Calculated properties

transition-state theory on optB88-vdW//r2SCAN+rVV10 predicts that the reaction [C5H7O2]* + Hf(OtBu)4 → OtBu* + [C5H7O2]Hf(OtBu)3* (Hf(OtBu)4 = tetrakis(tert-butoxo)hafnium) at a full inhibitor layer of acetylacetone (enol) (bound by Hacac + OH* → C5H7O2* + H2O; 3.3 per nm²), less one molecule per cell, on amorphous HfO2 surface with an OH density of 6.7 nm⁻² (in-plane cell area 1.19 nm², pressure of the gas 10 Pa) (remark: not checked against measurements; an unconfirmed saddle; crowded by its periodic images; one patch of a glass that a learned potential made; the product can fall back, so it assumes a further step that takes 1 s; with estimated vibrations) has a log10 of the net rate per site in s⁻¹, ignoring competing reactions (150 °C) of -18.2, a log10 of the net rate per site in s⁻¹, ignoring competing reactions (250 °C) of -18.8 and a log10 of the net rate per site in s⁻¹, ignoring competing reactions (350 °C) of -19.2. transition-state theory on rev-vdW-DF2//r2SCAN+rVV10 predicts that the reaction N-H* + SiPh(OMe)3 → N-SiPh(OMe)2* + MeOH (SiPh(OMe)3 = trimethoxy(phenyl)silane) on amorphous Si3N4 with 4.3 NH2 and 4.3 NH per nm² (1.16 nm² cell, gas at 10 Pa) (remark: this method missed its lab check on sticking probabilities; its edge-sharing tetrahedra may be unusually reactive; one patch of a glass that a learned potential made; the adsorbed and transition states count from slightly different forms of the surface; the slab has a lower form) has a log10 of the net rate per site in s⁻¹, ignoring competing reactions (150 °C) of -8.0, a log10 of the net rate per site in s⁻¹, ignoring competing reactions (250 °C) of -7.2, a log10 of the net rate per site in s⁻¹, ignoring competing reactions (350 °C) of -6.6 and a log10 of the net rate per site in s⁻¹, ignoring competing reactions (450 °C) of -6.2. transition-state theory on rev-vdW-DF2//r2SCAN+rVV10 gives the reaction O-H* + MoCp2H2 → O-MoH(C5H5)2* + H2 (MoCp2H2 = bis(cyclopentadienyl)dihydridomolybdenum) at a full inhibitor layer of (dimethylamino)trimethylsilane (bound by SiMe3(NMe2) + H* → SiC3H9* + C2H7N; 2.8 per nm²) on amorphous SiO2 surface with an OH density of 4.1 nm⁻² (in-plane cell area 1.45 nm², pressure of the gas 10 Pa) (remark: not checked against measurements; from a constrained structure, not a true saddle; one patch of a glass that a learned potential made; the slab has a lower form; with estimated vibrations) a log10 of the net rate per site in s⁻¹, ignoring competing reactions (150 °C) of -38.5, a log10 of the net rate per site in s⁻¹, ignoring competing reactions (250 °C) of -31.3 and a log10 of the net rate per site in s⁻¹, ignoring competing reactions (350 °C) of -26.3. transition-state theory on HSE06-D3(BJ)//r2SCAN+rVV10 predicts that the reaction PhPO3H2 → C6H6O3P* + H* (by O-H scission; PhPO3H2 = phenylphosphonic acid) on amorphous Al2O3 surface with an OH density of 7.2 nm⁻² (in-plane cell area 1.11 nm², pressure of the gas 10 Pa) (remark: r2SCAN+rVV10 missed its lab check on sticking probabilities; a lower path may exist; includes a surface proton's move; one patch of a glass that a learned potential made; other bonds change too; the product can fall back, so it assumes a further step that takes 1 s; the slab has a lower form; with estimated vibrations) has a log10 of the net rate per site in s⁻¹, ignoring competing reactions (150 °C) of 0.8, a log10 of the net rate per site in s⁻¹, ignoring competing reactions (250 °C) of 0.9, a log10 of the net rate per site in s⁻¹, ignoring competing reactions (350 °C) of 0.9 and a log10 of the net rate per site in s⁻¹, ignoring competing reactions (450 °C) of 0.9.